{"formula": "thallium(I) orthovanadate (Tl3VO4)", "sg": "P6_3", "xc": "r2SCAN+rVV10", "formation energy [eV/atom]": -1.69}